{"compound": "KMnBiCl6", "space_group": "P312, No. 149", "system": "ferromagnetic (0001) planes stacked antiferromagnetically", "method": "DFT (PBEsol)", "volume [Å³/atom]": 29.8}